## tetragonal molybdenum dioxide
r²SCAN+SOC results
magnetic moment per atom: 0.67 μB per atom

## In2O3 (R-3), +2.25% shear strain between [11-20] and [1-100]
DFT (r2SCAN) results
average nearest-neighbor distance ⟨dNN⟩: 2.117 angstrom
distance from indium to the closest atom in its first coordination shell: 2.096 angstrom
maximum first-shell In–neighbour separation r_max: 2.350 angstrom

## Cd4Hg2Se4TeS (Cm)
hybrid DFT (HSE06) results
formation energy per atom: -0.58 eV per atom

## HfSn2S5Se (P3m1)
BEEF-vdW results
remark: doubtful: it relaxed to a cell whose proportions differ from the given one's by over 8%
average volume per atom: 25.6 Å3/atom

## MgZrIrCo (F-43m)
RPA@r²SCAN results
formation energy per atom: -0.49 eV per atom

## ZnGeO3 (R-3), on the lattice of ZnSnO3
QSGW results
computed electronic band gap: 4.08 eV

## ordered In0.5Al0.5P (R3m), (11-20) in-plane biaxial strain of +1%
DFT (LDA) results
average volume per atom: 22.7 Å3/atom

## CdSnGeZnO4 (Pm), strained +3% in shear between [010] and [001]
MS-PBEl results
strain energy per atom: 1.108 meV atom⁻¹
shearing stress: 0.545 GPa

## Li2GeSe2Te (Imm2), (001) in-plane biaxial strain of -1.5%
AM05 results
strain energy per atom: 1.518 meV atom⁻¹
average in-plane stress (σxx + σyy)/2 (tensile > 0): -0.608 GPa

## MoIr7 (Fm-3m)
DFT-PBEsol results
formation energy per atom: -0.13 eV per atom

## Cu2Ir (Cmcm)
DFT-PBEsol results
remark: without LO-TO splitting
highest phonon wavenumber at q = 0 (without LO–TO splitting): 237 cm^-1

## AgGaSe2O8 (C2/m), (001) in-plane biaxial strain of -3%
HSEsol results
computed electronic band gap: 3.45 eV

## calcium metasilicate (CaSiO3) (Imma)
DFT-PBEsol results
computed electronic band gap: 4.18 eV

## 1T-HfSe2 (P-3m1), -1% uniaxial strain along [0001]
TPSSh results
computed electronic band gap: 1.01 eV
observed: unstrained HfSe2 (P-3m1): band gap = 1.1 eV

## MgInAlS4 (I-4)
DFT-PBEsol results
effective mass of electrons: 0.28 mₑ

## Ca2Rh3As (R-3m), (0001) in-plane biaxial strain of -0.5%
hybrid DFT (HSE06) results
lowest zone-center optical phonon frequency (negative if imaginary): 96.60 cm^-1